crystal, space group, system, theory, remark, result
Ru, P63/mmc, "O-P pair (interstitial O and P on Ru's site), 96-site supercell, 1.66 Å apart, sharing no host neighbours, O beside 3 Ru", RPBE on rescaled r2SCAN geometries, not checked against measurements, binding energy (positive if they attract) 1.296 eV
"one Br atom on free-standing monolayer 1H-WS2 with two S vacancies, one in each face and as close as they can be", -, -, r2SCAN+rVV10, barely checked against measurements, "binding energy (at its deepest site, against the free atom, positive if bound) 2.65 eV; energy relative to ½ Br2 (at its deepest site) -1.50 eV; energy relative to an adatom on the pristine sheet (at its deepest site) -1.97 eV"